Task: estimate the GW (G0W0@PBE) result for tetragonal GeO4Zr [P-4m2, #115].
Answer: calculated Eg^dir 1.811 eV